Computed values

We ran r²SCAN+rVV10 on Cs2Te2 (Cmmm, orthorhombic) and found that its compression modulus is 15 GPa.

When CsVO2 (P212121, orthorhombic) is calculated with r²SCAN+U, the compression modulus is 52 GPa.

When HfTi2O6 (Fddd, orthorhombic) is calculated with r²SCAN+rVV10, the compression modulus is 199 GPa.

When Mg3Ga6As8 (P-42m, tetragonal) is calculated with r²SCAN, the compression modulus is 64 GPa.

When MgP2 (Pna21, orthorhombic) is calculated with r²SCAN, the compression modulus is 59 GPa.

We ran r²SCAN on orthorhombic HoAlO3 and found that its compression modulus is 216 GPa.

We ran r²SCAN on CdP2H (P2/c) and found that its compression modulus is 32 GPa.

When La4FeIr5 (C2/m, monoclinic) is calculated with r²SCAN, the compression modulus is 119 GPa.

When HgAu2O(CO3) (P1) is calculated with r²SCAN+rVV10, the compression modulus is 28 GPa.

We ran r²SCAN on ScHfO3F (P21/c) and found that its compression modulus is 176 GPa.

We ran r²SCAN on ThTc (Cmcm) and found that its compression modulus is 71 GPa.

We ran r²SCAN+rVV10 on BiFeS3 (Pcca, orthorhombic) and found that its compression modulus is 41 GPa.